MgZnS2 (I-42d), +2% [110] uniaxial strain
functional: HISS
remark: without LO-TO splitting
highest Γ-point phonon frequency: 353 cm-1

Ba3Hf2ZrO9 (Cmmm)
functional: SCAN
remark: doubtful: it includes the strain energy of another functional's geometry
E_f: -3.74 eV per atom

scandium monogermanide (Cmcm)
functional: WC
density of states within about 0.2 eV of the Fermi energy: 0.519 states/eV per atom
mean Fermi velocity ⟨v_F⟩: 4.357 10⁵ m/s

ZrSnO4 (Cmmm), at 8 GPa
functional: HSE
mean atomic volume: 12.0 Å3/atom

A15 V3Rh
functional: r²SCAN
electrical resistivity at 300 K: 21.5 μΩ·cm

L12 PtNi3 (Pm-3m), under biaxial strain of +0.5% in the (001) plane
functional: GGA-PBEsol
magnetization M: 0.60 μB/atom
experiment: unstrained PtNi3 (Cu3Au type (L1_2), ordered, Pm-3m): saturation moment per atom = 0.38 μB (annealed, ordered; extrapolated to 0 K)

Al5P2As3 (I-4m2), at 3 GPa
functional: r²SCAN
lowest ω_opt(Γ) (< 0 if imaginary): 80.75 cm-1
relative permittivity ε_r (electronic contribution, averaged over directions): 7.767
static refractive index n(0) averaged over directions: 2.787

Hg2Zn3S2Te3 (R3m)
functional: r²SCAN
mean atomic volume: 27.5 Å3/atom